DFT results

[LDA] coherent periodic TiO2/SiO2 multilayer in the anatase structure with (100)-oriented layers, 2 and 1 cation planes in turn, stress-free, space group P1, the ideal anatase cell's axes (remark: the same calculation in PBEsol on the r2SCAN+rVV10 structure missed its lab check): high-frequency dielectric constant along a = 5.44, electronic dielectric constant ε∞ along b = 5.54, ε^∞_cc = 5.12
[PBEsol] Pb-doped CaTiO3 perovskite (6 Pb replacing Ca per 8 f.u.), 1 SQS, SG Pmm2, stress = 0, pseudocubic a ≤ b ≤ c (remark: the same calculation in PBEsol on the r2SCAN+rVV10 structure missed its lab check; functionals give different forms of the perovskite cell): high-frequency dielectric constant along a = 6.51, electronic dielectric constant ε∞ along b = 6.46, ε^∞_cc = 5.95
[PBEsol] rutile TiO2 supercell (16 formula units) with 1 Sr and 2 Ta substituting for Ti atoms, most stable ordering identified (P1), optimized at zero stress, undistorted rutile axes labeled so that a ≤ b (remark: the same calculation in PBEsol on the r2SCAN+rVV10 structure missed its lab check; the rutile cell can't hold a distortion that may lower it): high-frequency dielectric constant along a = 6.57, electronic dielectric constant ε∞ along b = 6.60, ε^∞_cc = 7.58
[PBEsol] LaLuO3 with the perovskite structure, (110) thin film at a biaxial misfit strain of +2%, Pnma symmetry, a ≤ b in pseudocubic notation (remark: the same calculation in PBEsol on the r2SCAN+rVV10 structure missed its lab check): high-frequency dielectric constant along a = 4.69, electronic dielectric constant ε∞ along b = 4.69, ε^∞_cc = 4.49